First-principles data

a single Zn adatom on Cu(100) by RPBE (remark: the same calculation in r2SCAN+rVV10 missed its lab check on barriers) → hopping diffusion barrier in the easiest direction 0.238 eV, barrier for exchange with a surface atom 0.765 eV
SiH3SiHSiH3 adsorbed on Ni-terminated δ-Ni2Si(100) (axes b < a < c) precovered with 5.7 CO per nm², 1.05 nm² cell by optB88-vdW//rev-vdW-DF2 (remark: the same calculation in rev-vdW-DF2 missed its lab check on clean surfaces; the layer rearranges into a higher form than its reference, and a lower one may exist; an adsorbate has partly split) → formation energy (against SiH4(g) and H2(g)) -1.53 eV
monoclinic HfO2, Ta–Ba defect pair (TaHf–BaHf), total magnetic moment 1 μB for q = +2 and 0 μB for q = +1 by HISS (remark: such values missed their lab check) → relaxation energy (charge +2, from the geometry of charge +1) 1.32 eV, Huang Rhys factor (charge +2, from the geometry of charge +1) 44, effective phonon energy (charge +2, along the +2/+1 configuration coordinate) 26 meV, relaxation energy (charge +1, from the geometry of charge +2) 1.60 eV, Huang Rhys factor (charge +1, from the geometry of charge +2) 49, effective phonon energy (charge +1, along the +2/+1 configuration coordinate) 29 meV
amorphous indium gallium oxide with an atomic In:Ga ratio of 1:2, Ga atom (neighbours O at 1.87, 1.90, 1.98, 2.00 and 2.09 Å; nearest metal In at 3.08 Å; 2.7 Å from the defect) at interstitial H (charge +1; as a hydroxyl; nearest metals Ga at 2.3 Å, In at 2.4 Å, In at 2.6 Å, Ga at 2.7 Å and In at 2.9 Å) by LAK ΔSCF on r2SCAN geometries (remark: not checked against measurements; a learned potential made the glass; without the cell's charged background, about 0.2 eV higher per unit of positive charge) → core-level Ga 2p binding-energy shift (relative to its element's mean in the defect-free film) 0.01 eV
amorphous gallium zinc oxide with an atomic Ga:Zn ratio of 5:1, O atom (bonded to 3 Ga; 3.29 Å from the defect) at interstitial H (charge +1; as a hydroxyl; nearest metals Ga at 2.3 Å, Ga at 2.4 Å, Ga at 2.5 Å, Ga at 2.6 Å and Ga at 3.4 Å) by LAK on r2SCAN geometries (remark: such values missed their lab check; a learned potential made the glass; includes a lasting rearrangement of the glass) → quadrupole coupling C_Q of ¹⁷O 6.27 MHz
reaction Rh(CH2CHCHCH2)(Cp)* → Rh(CH2CHCHCH2)* + (Cp)* on Rh(111) precovered with 1.9 (Cp) per nm², lateral cell area: 1.57 nm² by RPBE//rev-vdW-DF2 (remark: no saddle, as the path falls straight to the products; the top lies below the separated reactants or products) → energy of the proposed path's top relative to the gas-phase reactant 1.31 eV
A-La2O3, Y–Y defect pair (YLa–YLa), charge +1, spin 1/2, about Cs symmetry, nucleus: La with 7 O at 2.36 to 2.69 Å, 2.64 Å from the atom with the most spin by PBEsol on HSE06 geometries (remark: the isotropic part lacks core polarization) → isotropic ¹³⁹La hyperfine coupling a -11.3 MHz, axial ¹³⁹La hyperfine coupling b (A∥ = a + 2b) -0.89 MHz
amorphous indium gallium oxide with an atomic In:Ga ratio of 2:1, O atom (neighbours In at 2.02 Å (which has 5 O), In at 2.04 Å (5 O), In at 2.14 Å (6 O)), quenched, defect-free, sample ID 6, 1 eV broadening applied, energy calibrant: measured ZnO peak by r2SCAN with half a core hole (remark: such values missed their lab check; a learned potential made the glass) → onset of the O K-edge absorption (where the cross-section reaches 0.25 Mb) 531.24 eV, centroid of the O K-edge absorption (over 528 to 548 eV) 538.53 eV, peak energy of the O K-edge absorption (1st of 2 peaks) 533.0 eV, peak energy of the O K-edge absorption (2nd of 2 peaks) 538.6 eV
beta-Si3N4, H–Mg defect pair (H_i–Mg_Si), net spin moment: 1 μB for charge 0, 0 μB for charge -1, metastable defect configuration for charge -1 by DD-r2SCAN (remark: such values missed their lab check) → relaxation energy (charge 0, from the geometry of charge -1) 0.86 eV, Huang Rhys factor (charge 0, from the geometry of charge -1) 11, effective phonon energy (charge 0, along the 0/-1 configuration coordinate) 70 meV, relaxation energy (charge -1, from the geometry of charge 0) 0.99 eV, Huang Rhys factor (charge -1, from the geometry of charge 0) 11, effective phonon energy (charge -1, along the 0/-1 configuration coordinate) 80 meV
Os3(CO)9Se2 crystal, molecular crystal in the P-1 structure, primitive cell of 2 formula units by r2SCAN-D4//rev-vdW-DF2 (remark: the same calculation in rev-vdW-DF2 missed its lab check on differences between like compounds; melting and decomposition are ignored; this method overstates metal-organics' vapor pressures, on average over tenfold) → log10 of the vapor pressure in Pa (25 °C) -2.3, log10 of the vapor pressure in Pa (50 °C) -0.7, log10 of the vapor pressure in Pa (100 °C) 1.9, log10 of the vapor pressure in Pa (150 °C) 3.8, sublimation temperature at a vapor pressure of 1 Torr 379 K
reactant complex of the gas-phase protolysis Sc(Me-amd)Cp2 + CH3OH → Sc(CH3O)Cp2 + HMe-amd, singlet; HMe-amd: N,N'-dimethylacetamidine, Me-amd: N,N'-dimethylacetamidinate by PW6B95-D3(BJ)//ωB97X-D3(BJ) (remark: not checked against measurements) → enthalpy at 298 K relative to the separated reactants -23.9 kJ/mol
unpassivated TiN(100) surface, reaction Ti(OiPr)4 → Ti(OiPr)3* + OiPr* (dissociative adsorption), lateral cell area of 1.16 nm² by r2SCAN+rVV10 (remark: a structure isn't fully relaxed; crowded by its periodic images) → zero-point correction to the activation barrier (from the adsorbed state) -0.02 eV, zero-point correction to the transition-state energy (relative to the separated reactants) -0.02 eV
Si(100)-(2×1):Cl with one Cl on each dimer atom, etch step (*Si)2SiCl2 + F(g) → (*Si)SiCl2F + *Si• (F• breaking the Si-Si back bond; once the site has reacted with 1 Cl2), A = 1.18 nm² per surface cell by RPBE//r2SCAN+rVV10 (remark: not checked against measurements; includes the strain of a crowded layer; the path was followed in a higher electronic state) → reaction energy (from the separated reactants to the product) -4.45 eV
pristine (101) facet of anatase TiO2, Zr atom (bonded to 4 Cl, and to 3 O of the surface) of intact adsorbed ZrCl4, surface concentration Γ = 0.86 nm⁻² by r2SCAN ΔSCF on r2SCAN+rVV10 geometries (remark: its lab check passed, but had no case like this; its calibration, in a metal, may not carry over; less sure for a transition metal in a compound) → core-level Zr 3d5/2 binding energy (from the vacuum level of the adsorbate-free surface, calibrated to one measured line) 187.64 eV
layered hexagonal (held flat) GaN with Ca on 16.7% of the cation sites and Si on 16.7% of the cation sites, clamped to the wurtzite phase's (0001) plane at 0% biaxial strain, one quasi-random Ga32Ca8Si8N48 cell by GGA-PBEsol (remark: not checked against measurements) → energy relative to the wurtzite film 470.4 meV per formula unit
amorphous In-Zn oxide (In:Zn = 1:3), Zn atom (bonded to 4 O; 3.33 Å from the defect) at an O vacancy (charge +2; the missing O was bonded to 4 Zn; nearest metals Zn at 1.9 Å, Zn at 2.1 Å, Zn at 2.4 Å, Zn at 2.9 Å and Zn at 2.9 Å) by r2SCAN meta-GGA (remark: such values missed their lab check; a learned potential made the glass) → quadrupole coupling C_Q of ⁶⁷Zn -6.3 MHz, field-gradient asymmetry η 0.85